Calculated properties

We ran r2SCAN meta-GGA on Ba2Ir3CuSb4 (space group P-4m2, no. 115) and found that its nearest neighbours (Ir–Sb) is 2.66 Å, its nearest neighbours (Cu–Sb) is 2.70 Å and its nearest neighbours (Ba–Ir) is 3.49 Å.